Computed values

monoclinic HfO2 (P21/c), Ba on Hf's site next to Nb on Hf's site, charge 0, spin 1/2, about C1 symmetry, nucleus: O with 1 O at 2.04 Å and 4 Hf at 2.13 to 2.77 Å, with the most spin / r2SCAN on HSE06 geometries (remark: this charge is never the stable one; in a test radical the isotropic part was over 25% off the all-electron value) / Fermi contact hyperfine coupling a_iso of ¹⁷O -108 MHz / anisotropic part b of the ¹⁷O hyperfine interaction (A∥ = a_iso + 2b) -84.4 MHz
beta-gallium(III) oxide, hafnium substituting for gallium next to interstitial oxygen, charge 0, spin 1/2, on the Ga site with 6 O at a mean 2.00 Å, about C1 symmetry, nucleus: O with 2 Ga at 1.86 to 1.92 Å, 1 Hf at 2.05 Å and 1 O at 2.05 Å, 2.05 Å from the atom with the most spin / DD-PBE0 on HSE06 geometries (remark: this charge is never the stable one) / Fermi contact hyperfine coupling a_iso of ¹⁷O -53.3 MHz / anisotropic part b of the ¹⁷O hyperfine interaction (A∥ = a_iso + 2b) -46.2 MHz / ¹⁷O NQCC -2.47 MHz / integrated spin magnetization in the atom's Voronoi volume 0.253 electrons
theta-aluminum oxide, silicon substituting for aluminum next to an oxygen-site vacancy, charge 0, spin 1/2, on the Al site with 4 O at a mean 1.77 Å and the O site with 3 Al at a mean 1.79 Å, about C1 symmetry, nucleus: O with 3 Al at 1.75 to 1.88 Å, 1.87 Å from the atom with the most spin / DFT-HSE06 / Fermi contact hyperfine coupling a_iso of ¹⁷O -45.8 MHz / anisotropic part b of the ¹⁷O hyperfine interaction (A∥ = a_iso + 2b) -6.80 MHz / ¹⁷O NQCC 2.71 MHz / EFG asymmetry (Vxx − Vyy)/Vzz 0.30 / integrated spin magnetization in the atom's Voronoi volume 0.054 electrons / s-orbital spin population in the atom's PAW sphere 0.005 electrons
monoclinic zirconium dioxide (#14), titanium substituting for zirconium, charge -1, spin 1/2, about C1 symmetry, nucleus: O with 2 Zr at 2.04 to 2.06 Å and 1 Ti at 2.06 Å, 2.06 Å from the atom with the most spin / DFT-HSE06 / Fermi contact hyperfine coupling a_iso of ¹⁷O 2.84 MHz / anisotropic part b of the ¹⁷O hyperfine interaction (A∥ = a_iso + 2b) -1.10 MHz / ¹⁷O NQCC -0.58 MHz / EFG asymmetry (Vxx − Vyy)/Vzz 0.79 / integrated spin magnetization in the atom's Voronoi volume 0.000 electrons / local p-channel spin population (PAW-sphere projection) -0.006 electrons
hexagonal lanthana, germanium substituting for lanthanum, charge 0, spin 1/2, about C3v symmetry, nucleus: O with 1 Ge at 1.93 Å and 3 La at 2.51 to 2.56 Å, 1.93 Å from the atom with the most spin, mean of 3 alike / DD-PBE0 on HSE06 geometries (remark: this charge is never the stable one) / Fermi contact hyperfine coupling a_iso of ¹⁷O -100 MHz / anisotropic part b of the ¹⁷O hyperfine interaction (A∥ = a_iso + 2b) -20.2 MHz / ¹⁷O NQCC -4.62 MHz / integrated spin magnetization in the atom's Voronoi volume 0.139 electrons
alpha-quartz SiO2 (P3221), Hf on Si's site next to interstitial Li, charge 0, spin 1/2, about C2 symmetry, nucleus: O with 2 Si at 1.61 Å, 3.43 Å from the atom with the most spin, mean of 2 alike / PBEsol on HSE06 geometries (remark: this charge is never the stable one) / Fermi contact hyperfine coupling a_iso of ¹⁷O -31.2 MHz / anisotropic part b of the ¹⁷O hyperfine interaction (A∥ = a_iso + 2b) -0.89 MHz / ¹⁷O NQCC -5.24 MHz / integrated spin magnetization in the atom's Voronoi volume 0.036 electrons
MgO (magnesia), nitrogen substituting for oxygen next to a magnesium-site vacancy, charge +1, spin 1, about Cs symmetry, nucleus: O with 5 Mg at 1.98 to 2.07 Å, 2.54 Å from the atom with the most spin, mean of 2 alike / PBEsol on HSE06 geometries / Fermi contact hyperfine coupling a_iso of ¹⁷O -8.05 MHz / anisotropic part b of the ¹⁷O hyperfine interaction (A∥ = a_iso + 2b) -6.08 MHz / ¹⁷O NQCC 0.91 MHz / integrated spin magnetization in the atom's Voronoi volume 0.075 electrons
ordered Hf0.5Zr0.5O2 (#7), fluorine substituting for oxygen next to titanium substituting for hafnium, polar orthorhombic phase, Hf and Zr in alternate (001) planes, charge -1, spin 1, on the O site with 2 Hf and 1 Zr at a mean 2.11 Å, about C1 symmetry, nucleus: O with 2 Zr at 2.09 to 2.21 Å, 1 Hf at 2.13 Å and 1 Ti at 2.22 Å, 2.22 Å from the atom with the most spin / r2SCAN on HSE06 geometries (remark: in a test radical the isotropic part was over 25% off the all-electron value) / Fermi contact hyperfine coupling a_iso of ¹⁷O -0.68 MHz / anisotropic part b of the ¹⁷O hyperfine interaction (A∥ = a_iso + 2b) -1.08 MHz
bixbyite indium(III) oxide, magnesium substituting for indium next to silicon substituting for indium, charge +1, spin 1/2, on the In site with 6 O at a mean 2.18 Å and the In site with 6 O at a mean 2.19 Å, about C1 symmetry, nucleus: O with 1 Si at 1.68 Å and 1 In at 2.34 Å, 2.62 Å from the atom with the most spin / r2SCAN on HSE06 geometries (remark: a lower, rearranged state exists; in a test radical the isotropic part was over 25% off the all-electron value) / Fermi contact hyperfine coupling a_iso of ¹⁷O -9.23 MHz / anisotropic part b of the ¹⁷O hyperfine interaction (A∥ = a_iso + 2b) -13.7 MHz
cubic yttria (#206), zirconium substituting for yttrium next to zirconium substituting for yttrium, charge -1, spin 1/2, on the Y site with 6 O at a mean 2.28 Å and the Y site with 6 O at a mean 2.28 Å, about C1 symmetry, nucleus: O with 4 Y at 2.24 to 2.34 Å, 4.05 Å from the atom with the most spin / DFT-HSE06 / Fermi contact hyperfine coupling a_iso of ¹⁷O -9.82 MHz / anisotropic part b of the ¹⁷O hyperfine interaction (A∥ = a_iso + 2b) -2.25 MHz / ¹⁷O NQCC -0.78 MHz / EFG asymmetry (Vxx − Vyy)/Vzz 0.86 / integrated spin magnetization in the atom's Voronoi volume 0.041 electrons / s-orbital spin population in the atom's PAW sphere 0.001 electrons
HfSiO4 (I41/amd), Mn on Hf's site, charge -1, spin 2, about C2v symmetry, nucleus: O with 1 Si at 1.63 Å, 1 Mn at 2.10 Å and 1 Hf at 2.21 Å, 2.1 Å from the atom with the most spin, mean of 2 alike / PBEsol on HSE06 geometries / Fermi contact hyperfine coupling a_iso of ¹⁷O -9.91 MHz / anisotropic part b of the ¹⁷O hyperfine interaction (A∥ = a_iso + 2b) -0.70 MHz / integrated spin magnetization in the atom's Voronoi volume 0.034 electrons
rutile GeO2 (P42/mnm), Ag on Ge's site, charge -1, spin 1, about D2h symmetry, nucleus: O with 2 Ge at 1.82 to 1.84 Å and 1 Ag at 2.06 Å, 2.06 Å from the atom with the most spin, mean of 4 alike / DFT-HSE06 / Fermi contact hyperfine coupling a_iso of ¹⁷O -41.6 MHz / anisotropic part b of the ¹⁷O hyperfine interaction (A∥ = a_iso + 2b) -15.2 MHz / ¹⁷O NQCC 8.23 MHz / EFG asymmetry (Vxx − Vyy)/Vzz 0.43 / integrated spin magnetization in the atom's Voronoi volume 0.169 electrons / s-orbital spin population in the atom's PAW sphere 0.011 electrons
rutile titania, technetium substituting for titanium, charge -2, spin 3/2, about Cs symmetry, nucleus: O with 2 Ti at 1.86 to 1.94 Å and 1 Tc at 2.05 Å, 2.05 Å from the atom with the most spin, mean of 2 alike / DFT-HSE06 (remark: this charge is never the stable one) / Fermi contact hyperfine coupling a_iso of ¹⁷O -0.44 MHz / anisotropic part b of the ¹⁷O hyperfine interaction (A∥ = a_iso + 2b) -1.65 MHz / ¹⁷O NQCC -2.68 MHz / EFG asymmetry (Vxx − Vyy)/Vzz 0.68 / integrated spin magnetization in the atom's Voronoi volume 0.037 electrons / local p-channel spin population (PAW-sphere projection) 0.018 electrons